First-principles data

ordered CuS$_{0.5}$Te$_{0.5}$ (I-42d, No. 122) / r2SCAN / N(E) within ~0.4 eV of E$_F$ 0.668 states/eV per atom
NbRhCuIn (F-43m, No. 216) / r2SCAN / atomic volume 15.8 A^3/atom
TaW$_8$Mo$_3$ (C2/m, No. 12) / r2SCAN / length of lattice vector a 9.520 Å / lattice constant b 4.489 Å / lattice parameter c 9.521 Å
LaIr(10-10) surface (P6$_3$/mmc, No. 194), 7.7 Å film / r2SCAN / avg. NN distance r$_{NN}$ 2.816 Å / slab thickness between the outermost nuclei 5.986 Å / closest atom–atom distance 2.713 Å
NaAg2TlSe2 (P-3m1) / HSE06 / theoretical smallest direct gap 0.678 eV
copper(II) tantalate (Imm2, No. 44) / r2SCAN+D3(BJ)-ATM / net magnetization 0.11 Bohr magnetons per atom
cristobalite-type germanium(IV) oxide (P4$_1$2$_1$2, No. 92), Se-for-Ge substitution (Se$_\text{Ge}$), 1 in 8 / HSE06 / length of lattice vector a 4.962 Å / lattice parameter c 7.640 Å / average distance from the impurity site to the 4 nearest atoms 1.823 Å / per-atom volume change ΔV/V$_0$ -0.090 %
Zn$_2$In$_2$S$_5$ (R3m, No. 160) / r2SCAN+SOC (remark: doubtful: it includes the strain energy of another functional's geometry) / E$_f$ -0.80 eV atom⁻¹